{"compound": "silicon-I", "system": "B_{i}, in the lowest form on its migration path", "method": "DFT (PBEsol)", "remark": "the same calculation in r2SCAN missed its lab check", "lowest eigenvalue of the elastic dipole tensor in charge state -1, with the Fermi level at the VBM (positive for lattice expansion) [eV]": -7.4, "median eigenvalue of Pij for q = -1 and EF = Ev (positive = lattice expansion) [eV]": -6.9, "maximum eigenvalue of the elastic dipole tensor Pij for q = -1 and EF = E_VBM (positive = expansive) [eV]": 12.3}
{"compound": "180° wall between polar domains on the (21-30) plane of wurtzite Al0.917Sc0.083N", "system": "an IDB* with a kink every 2½ cells, whose step moves those kinks, one random arrangement of 216 sites", "method": "r2SCAN+rVV10", "a_single-domain [angstrom]": 3.139, "c (single domain) [angstrom]": 4.996}
{"compound": "β-silicon nitride", "space_group": "P63/m, #176", "system": "Tc_{Si}, charge -1, atom: N with 2 Si at 1.66 to 1.67 Å and 1 Tc at 1.97 Å, 2.0 Å from the defect", "method": "r2SCAN meta-GGA", "ground-state Bader charge of N [e]": -2.06, "change in N Bader charge relative to the perfect crystal [e]": 0.25}
{"compound": "H/Ru(0001) (1 ML, fcc hollow)", "system": "N atom (bonded to H, 2 C and Hf) of intact adsorbed Hf(NMe2)4, coverage 0.99 per nm²", "method": "PBEsol ΔSCF on r2SCAN+rVV10 geometries", "remark": "its lab check passed, but had no case like this; partly dissociated, with a bond stretched by over 18%; a bond of the surface opens", "N 1s core-level binding energy relative to EF (calibrated against one experimental peak) [eV]": 399.31}
{"compound": "Al(CH3)2Cl(ads) on IrAl(110) with Al/Ir termination", "method": "detailed balance with unit sticking on rev-vdW-DF2", "remark": "this method missed its lab check on binding energies", "log10 k_des(200 °C) in s⁻¹": -1.3, "log10 k_des(300 °C) in s⁻¹": 2.1, "log10 k_des(400 °C) in s⁻¹": 4.5}
{"compound": "isolated neutral O–Cd diatomic system", "system": "lowest electronic state found, the interaction energy over the bare nuclei's repulsion", "method": "scalar-relativistic r2SCAN", "remark": "not checked against measurements", "screening function χ at an internuclear separation of 0.5 Å": 0.0705, "screening function χ at an internuclear separation of 0.6 Å": 0.0464, "screening function χ at an internuclear separation of 0.7 Å": 0.0310, "screening function χ at an internuclear separation of 0.8 Å": 0.0211, "screening function χ at an internuclear separation of 0.9 Å": 0.0145, "screening function χ at an internuclear separation of 1 Å": 0.00989}
{"compound": "Ga2O3 in the amorphous state", "system": "Ga atom (with a share of the trapped electrons; neighbours O at 1.96, 1.98, 2.01 and 2.16 Å; nearest metal Ga at 2.49 Å; 2.76 Å from the defect) at interstitial H (charge -1; as a hydroxyl; nearest metals Ga at 2.6 Å, Ga at 2.6 Å, Ga at 2.8 Å, Ga at 2.8 Å and Ga at 2.9 Å)", "method": "LAK ΔSCF on r2SCAN geometries", "remark": "not checked against measurements; a learned potential made the glass; metals trap two of the electrons, and in HSE06 such forms are almost never as stable as charge +1; without the cell's charged background, about 0.2 eV higher per unit of positive charge", "gallium 2p core-level binding energy minus its mean value in the film without defects [eV]": -0.39}
{"compound": "reaction Al(CH3)(Cp)* → Al(Cp)* + CH3* on Al/Rh-terminated RhAl(110)", "method": "harmonic transition-state theory on RPBE//rev-vdW-DF2", "lg(k_fwd/s⁻¹) at 200 °C": 5.6, "lg(k_fwd/s⁻¹) at 300 °C": 7.0, "lg(k_fwd/s⁻¹) at 400 °C": 8.1, "300 °C reverse rate constant per site at unit coverages, log10(k/s⁻¹)": 4.3}
{"compound": "an isolated pair of neutral Pd and Te atoms", "system": "lowest electronic state found, relative to the separate atoms", "method": "scalar-relativistic PBE0", "remark": "not checked against measurements", "pair potential V(r) at r = 0.35 Å [eV]": 8999.4, "pair potential V(r) at r = 0.4 Å [eV]": 6224.1, "pair potential V(r) at r = 0.45 Å [eV]": 4507.5, "pair potential V(r) at r = 0.5 Å [eV]": 3356.2, "pair potential V(r) at r = 0.6 Å [eV]": 1909.2, "pair potential V(r) at r = 0.7 Å [eV]": 1099.7}
{"compound": "HfO2", "space_group": "Pca21", "system": "interstitial C, in the lowest form on its migration path", "method": "HSE06 hybrid DFT", "remark": "a rival form or path lies close; not checked against measurements", "Ω_rel for q = +4 with EF at the valence-band maximum [Å³]": 14.5, "trace of the relaxation volume tensor for q = +4, EF at the CBM [Å³]": 20.2}
{"compound": "the aqueous cleavage of the Si-O bond of SiH3-OSiH3 (a cluster model of hydrogen silsesquioxane) by OH⁻", "system": "3 further explicit waters, etchant at 1 mol/L, associative path", "method": "B3LYP-D4/C-PCM", "remark": "this method missed its lab check; rough, as its top isn't a saddle", "Gibbs free energy increase at 25 °C between the two points that define the ωB97M-V barrier [kJ/mol]": 36.2}
{"compound": "Er-doped polar orthorhombic HfO2 (Pca2₁) with Er on 6.25% of cation sites and charge-compensating vacancies on 1.56% of O sites", "system": "(111) film at +2% biaxial strain, one quasi-random Hf30Er2O63 cell, single domain, axis 1 the long one and 3 along the polarization as counted from fluorite", "method": "DFT-LDA", "remark": "not checked against measurements", "elastic tensor component C44 [GPa]": 82, "elastic tensor component C55 [GPa]": 68, "elastic tensor component C66 [GPa]": 109}
{"compound": "low-density a-InGaZnO4 model with ρ = 5.53 g·cm⁻³", "system": "O atom (bonded to 1 In, 1 Ga and 1 Zn; 3.86 Å from the defect) at an O vacancy (charge 0; the missing O was bonded to 1 In and 2 Ga; nearest metals Ga at 1.5 Å, In at 1.7 Å, Ga at 2.5 Å, Zn at 3.3 Å and In at 3.4 Å)", "method": "r2SCAN meta-GGA", "remark": "such values missed their lab check; a learned potential made the glass", "oxygen-17 quadrupolar coupling C_Q [MHz]": 5.10, "quadrupolar asymmetry": 0.51}
{"compound": "one Cr atom on free-standing pristine monolayer GaSe", "system": "where it lands", "method": "r2SCAN+rVV10", "remark": "this method missed its lab check", "distance from the sheet's mid-plane [angstrom]": 2.73}
{"compound": "amorphous In-Zn oxide (In:Zn = 1:2)", "system": "In atom (bonded to 6 O; 3.40 Å from the defect) at interstitial H (charge -1; as a hydroxyl; nearest metals Zn at 2.3 Å, Zn at 2.4 Å, Zn at 2.5 Å, In at 2.8 Å and Zn at 3.0 Å)", "method": "r2SCAN meta-GGA", "remark": "not checked against measurements; a learned potential made the glass; metals trap two of the electrons, and in HSE06 such forms are almost never as stable as charge +1; without the cell's charged background, about 0.2 eV higher per unit of positive charge; with the core hole its sign may differ", "ΔEB(In 1s, initial state) with respect to the pristine-film In average [eV]": -0.41, "In 1s BE shift (initial state only, same atom, defective minus pristine) [eV]": -0.11}
{"compound": "gaseous VS2⁺", "system": "rearranged, cation of: vanadium disulfide", "method": "ωB97M-V//ωB97X-D3(BJ)", "remark": "spin-contaminated", "ground-state spin multiplicity (2S + 1)": 3}
{"compound": "(101) surface of α-cristobalite SiO2 with a single-silanol density of 4.9 nm⁻²", "system": "N atom (in a molecule with no bond to the surface; bonded to N and C; accepting an H bond from O) of intact adsorbed benzotriazole, coverage 0.61 per nm²", "method": "r2SCAN ΔSCF on r2SCAN+rVV10 geometries", "remark": "not checked against measurements", "core-level N 1s binding-energy shift (relative to N bonded to N and C in gaseous benzotriazole) [eV]": 0.30, "initial-state part of the N 1s shift (relative to N bonded to N and C in gaseous benzotriazole) [eV]": 1.10, "final-state (screening) part of the N 1s shift (relative to N bonded to N and C in gaseous benzotriazole) [eV]": -0.80}
{"compound": "hydroxylated α-Al2O3(0001), with 15.3 bridging OH per nm²", "system": "F atom (bonded to Ti; one of 2 alike) of intact adsorbed TiF4, coverage 0.73 per nm²", "method": "r2SCAN on r2SCAN+rVV10 geometries", "ground-state Bader charge of F [e]": -0.62, "F Bader charge (core-hole state, incl. hole charge) [e]": 0.05, "screening electrons gained by the adsorbate with the core hole (Bader count, which overstates charge transfer)": 0.22}
{"compound": "interstitial H in amorphous In-Ga-Zn-O with an In:Ga:Zn atomic ratio of 10:1:1", "system": "177-atom sample no. 6", "method": "HISS", "remark": "a learned potential made the glass; the activation energy is too high, to judge by measurements", "percolation threshold energy for long-range hopping above the most stable site, charge state +1 [eV]": 1.83}
{"compound": "the reaction cyclo[CH(O)CHCHCHCH]* → (Cp)* + O* on Rh(111) precovered with 9.9 O per nm²", "system": "1.01 nm² cell", "method": "optB88-vdW//rev-vdW-DF2", "remark": "not checked against measurements; the layer rearranges into a higher form than its reference, and a lower one may exist; the search may have missed a lower arrangement of the layer", "reaction energy at infinite separation of the adsorbed species [eV]": -0.17}
{"compound": "rutile TiO2 with 1 Ca for Ti and 1 O vacancy in 8 formula units", "system": "lowest arrangement found, stress-free, space group Cm, the ideal rutile cell's axes a ≤ b, single domain at 0 K and fixed strain", "method": "r2SCAN+rVV10 with PBEsol's Born charges and ε∞", "remark": "this method missed its lab check; undoped rutile TiO2 comes out much too soft", "min. principal dielectric constant (static)": 16.0, "intermediate principal component of the diagonalized static dielectric tensor": 33.1, "max. principal static k-value": 47.9}
{"compound": "copper", "space_group": "Fm-3m, #225", "system": "freestanding nanowire (growth direction [100], diameter 0.75 nm), 14 atoms per repeat, 300 K, current along the wire", "method": "PBEsol on rescaled r2SCAN geometries", "remark": "not checked against measurements", "Sharvin conductance at a Fermi-level offset of -0.2 eV [G₀]": 4.36, "Sharvin conductance at a Fermi-level offset of -0.1 eV [G₀]": 5.71, "Sharvin conductance at a Fermi-level offset of +0.1 eV [G₀]": 7.88, "Sharvin conductance at a Fermi-level offset of +0.2 eV [G₀]": 7.73}
{"compound": "missing O atom near the interface of an Al2O3 film on Al0.25Ga0.75N(0001)", "system": "3.2 Å into the amorphous Al2O3 from interface 2, the N face, (000-1), of Al0.25Ga0.75N against Al2O3, at a site bonded to 3 Al", "method": "HSE06 hybrid DFT", "remark": "one site in one model", "M_tot (spin) for charge state +2 [Bohr magnetons]": 0.00, "smallest Al-Al interatomic distance across the vacant site (charge state +2) [angstrom]": 4.21}
{"compound": "H interstitial near the amorphous HfO2/amorphous In2O3 interface", "system": "2.1 Å into the amorphous In2O3 from interface 2, bonded to 1 O at charge +1, bonded to 1 In at charge -1, Fermi level at the VBM of amorphous In2O3, against H2 molecules", "method": "HSE06 hybrid DFT", "remark": "one site in one model; includes a wider rearrangement of the stack; not converged with the cell's size; its depth differs with its charge; not checked against measurements", "formation energy for a defect charge of -1 [eV]": 4.04}